Calculated properties

Task: estimate the r2SCAN+U result for Na2MnSi2O6 (space group Pnnm, no. 58).
Answer: number of electrons in occupied 3d states per Mn atom 5.2, barycentre of the filled part of the Mn 3d band referenced to the valence band edge Ev -3.00 eV, number of electrons in occupied 3p states per Si atom 0.9, barycentre of the filled part of the Si 3p band referenced to the valence band edge Ev -6.33 eV, number of electrons in occupied 2p states per O atom 5.2 and barycentre of the filled part of the O 2p band referenced to the valence band edge Ev -4.48 eV